First-principles data

Formula  Functional  Remark  Vacuum work function of the separated metal slab [eV]  Work per unit area to separate the interface without relaxation [J m-2]
crystalline TaTiN2 on amorphous HfSiO4  r²SCAN  a learned potential made the glass  5.073  0.493